At the rev-vdW-DF2 level, Zn in place of one Si atom 4.4 Å below the Si-terminated C54-TiSi2(111) surface (axes a < b < c) (remark: this method missed its lab check on pure metals; the clean surface is partly reconstructed) shows an energy to replace one silicon atom with zinc using the elemental solids as reservoirs of 0.88 eV.

According to rev-vdW-DF2, S-doped Ru(10$\bar{1}$0) (one substitutional dopant, site 3.0 Å below the surface) (remark: this method missed its lab check on pure metals) has a formation energy of substitutional S on the Ru site relative to H$_2$S(g) − H$_2$(g) and Ru(s) of 1.85 eV and an E$_{seg}$ (vs. equivalent site 4.6 Å deep, negative when this site is preferred) of -0.01 eV.